Crystal	Case	Functional	Remark	Result
the reaction N2H4* → NH2NH* + H* on Ru(0001) precovered with 5.9 NH per nm²	1.02 nm² cell	harmonic transition-state theory on optB88-vdW//rev-vdW-DF2	the same calculation in rev-vdW-DF2 missed its lab check on clean surfaces' barriers; any barrier to entering the layer is left out	log10 of the unblocked reaction probability per gas-surface encounter at 300 °C (no blocking by the layer) 0.0
the reaction Mo(N(CH3)2)4* → Mo(CH3NCH2)(N(CH3)2)3* + H* on Mo(110) precovered with 11.4 Si per nm²	1.75 nm² cell	harmonic transition-state theory on rev-vdW-DF2	this method missed its lab check on clean surfaces' barriers; may be too fast, as any rise to the separated fragments isn't counted	log10 of the reactive sticking coefficient at 300 °C 0.0